Calculated properties

When orthorhombic AsCaLi [Pnma] is calculated with HSE06, the computed band gap is 1.84 eV. When monoclinic Cu2S2SiTe2Zn [C2] is calculated with HSE06+D3, the computed band gap is 1.99 eV. We ran r2SCAN on orthorhombic BaRhSn4 [Cmcm] and found that its computed band gap is 0.00 eV. We ran DD-RSH-CAM with spin-orbit coupling on rhombohedral BaTiO3 [R3m] and found that its computed band gap is 4.76 eV. Experimentally, BaTiO3 (tetragonal, P4mm) has a band gap of 3.2 eV (approximate). When orthorhombic P6Sn2Sr5 [Pbam] is calculated with HSE06, the computed band gap is 1.01 eV. When MgWO4 [Cmmm] is calculated with an optimally tuned hybrid with spin-orbit coupling, the computed band gap is 3.23 eV. In the lab, MgWO4 (wolframite, P2/c) shows a band gap of 4.06 eV (direct, optical absorption). We ran HSE06 on monoclinic strontium dialuminate [C2/c] and found that its computed band gap is 5.54 eV. In experiments on SrAl4O7 (C2/c), the optical gap is 5.11 eV (powder, doped with 15% Dy3+, combustion synthesis, UV absorption). When triclinic O24Sm11Y5 [P1] is calculated with DD-r²SCANH (remark: 4f levels left out), the computed band gap is 6.43 eV.